Calculated properties

the reaction Rh(CH2CHCH2)(CO)2(g) + 5/2 chd(g) → Rh(s) + 5/2 C6H6(g) + CH3CHCH2(g) + 2 CO(g) + 2 H2(g) (chd: 1,3-cyclohexadiene) was studied in ωB97M-V with measured sublimation enthalpies (remark: this method missed its lab check), where its Δ_rH(298 K) equals -1.07 eV. the reaction Ru(dmpd)2(g) + 3/2 CH3OH(g) → Ru(s) + 7 C2H4(g) + 3/2 CO(g) (dmpd: 2,4-dimethylpentadienyl) was studied in ωB97M(2) with measured sublimation enthalpies (remark: the same calculation in ωB97M-V missed its lab check), where its Δ_rH(298 K) equals 4.32 eV. Within CCSD(T) with measured sublimation enthalpies and rev-vdW-DF2's formation energy of the solid, the reaction Ni(CH2CHCH2)2(g) + 2 SiH3CH3(g) → NiSi2(s) + 2 CH3CHCH2(g) + H2(g) + 2 CH4(g) is found to have a Δ_rH(298 K) of -3.40 eV. Within ωB97M-V with measured sublimation enthalpies, the reaction MoOF4(g) + 2 H2O(g) → Mo(s) + 3/2 O2(g) + 4 HF(g) (remark: this method missed its lab check) is found to have a Δ_rH(298 K) of 6.98 eV. Within ωB97M(2) with measured sublimation enthalpies, the reaction 1/2 AlH3(N(CH3)3)(g) + 1/2 [IrCl3]2(g) → Ir(s) + 1/2 AlCl3(g) + 1/2 N(CH3)3(g) + 3/2 HCl(g) (remark: the same calculation in ωB97M-V missed its lab check) is found to have a Δ_rH(298 K) of -3.40 eV. the reaction 3 NiCp(NO)(g) + AlCl3(g) + 21/2 H2(g) → Ni3Al(s) + 3 CpH(g) + 3 HCl(g) + 3 NH3(g) + 3 H2O(g) was studied in ωB97M-V with measured sublimation enthalpies and rev-vdW-DF2's formation energy of the solid (remark: this method missed its lab check), where its Δ_rH(298 K) equals -12.37 eV. the reaction TiI4(g) + 4/3 Si3H8(g) → TiSi2(s) + 2 SiI2(g) + 16/3 H2(g) was studied in ωB97M(2) with measured sublimation enthalpies and rev-vdW-DF2's formation energy of the solid (remark: the same calculation in ωB97M-V missed its lab check), where its Δ_rH(298 K) equals 1.95 eV. Within ωB97M(2) with measured sublimation enthalpies and rev-vdW-DF2's formation energy of the solid, the reaction NbH3Cp2(g) + 43/12 SiH2I2(g) → NbSi2(s) + 19/12 SiI4(g) + 10/3 CH3CCH(g) + 3 H2(g) + 5/6 HI(g) (remark: the same calculation in ωB97M-V missed its lab check) is found to have a Δ_rH(298 K) of 3.45 eV. Within CCSD(T) with measured sublimation enthalpies and rev-vdW-DF2's formation energy of the solid, the reaction 6 AlH3(N(CH3)3)(g) + Ru(CO)4(g) → RuAl6(s) + 6 N(CH3)3(g) + 4 CO(g) + 9 H2(g) is found to have a Δ_rH(298 K) of -0.98 eV. Within ωB97M-V with measured sublimation enthalpies and rev-vdW-DF2's formation energy of the solid, the reaction TiCpCl3(g) + 3 Al(CH3)3(g) → TiAl(s) + AlCp(g) + AlCl3(g) + 9/4 C2H4(g) + 9/2 CH4(g) (remark: this method missed its lab check) is found to have a Δ_rH(298 K) of 0.45 eV. the reaction 2 Al(CH3CH(CH2)CH3)3(g) + 1/2 [RhCl(PF3)2]2(g) → RhAl(s) + Al(CH3CH(CH2)CH3)2Cl(g) + 4 CH3C(CH2)CH3(g) + 2 PF3(g) + 2 H2(g) was studied in ωB97M-V with measured sublimation enthalpies and rev-vdW-DF2's formation energy of the solid (remark: this method missed its lab check), where its Δ_rH(298 K) equals -0.01 eV. the reaction 2 Ni(CH2CHCH2)Cp(g) + SiH2Cl2(g) → Ni2Si(s) + 2 CpH(g) + 2 CH2CCH2(g) + 2 HCl(g) was studied in ωB97M(2) with measured sublimation enthalpies and rev-vdW-DF2's formation energy of the solid (remark: the same calculation in ωB97M-V missed its lab check), where its Δ_rH(298 K) equals 4.26 eV.